Computed values

HSE06 run on ScZn₃Zr₂ (P4/mmm), (101)-oriented surface, 12.4 Å film (remark: doubtful: it includes the strain energy of another functional's geometry) finished: surface energy σ = 1.83 J m-2
PBEsol run on Rb2IrO2F4 (C2/m), Se substituting for O, 1 in 8 finished: density of states within about 0.4 eV of the Fermi energy = 0.375 states/eV per atom, DOS spin polarization near EF = 55.43 %, net spin magnetization integrated over the cell = 4 μB, maximum local spin moment = 0.361 μB
r²SCAN run on Sn2Si5C6Ge (R3m), B substituting for C (site 6 of 6), 16.7% B finished: a = 3.334 Å, c-axis lattice parameter = 59.30 Å, doped-site bond distance d_avg, averaged over the 4 nearest neighbours = 2.037 Å, lattice volume change on a per-atom basis = 3.481 %
r²SCAN+D3(BJ)-ATM run on Ba₂CuO₄ (I4/mmm), (001)-oriented surface, 19.1 Å film finished: work function φ = 3.23 eV
PBEsol run on CN₅V₂W₄ (P3m1), substitutional S on the N site (site 5 of 5), 20% S finished: density of states within about 0.4 eV of the Fermi energy = 0.360 states/eV per atom
r²SCAN+rVV10 run on AsBi₃O₄Se₃ (Amm2) (remark: doubtful: it includes the strain energy of another functional's geometry) finished: E_form = -0.87 eV/atom
PBEsol run on CrHfPt₆ (P4/mmm), substitutional Nb on the Hf site, 1 in 4 finished: a = 3.929 Å, c-axis lattice parameter = 7.841 Å, doped-site bond distance d_avg, averaged over the 12 nearest neighbours = 2.769 Å, lattice volume change on a per-atom basis = -0.299 %
r²SCAN run on N₃YZn₃ (P6₃/mmc), substitutional Si on the N site (6-fold site), 4.17% Si finished: a = 3.424 Å, c-axis lattice parameter = 17.38 Å, lattice volume change on a per-atom basis = 2.389 %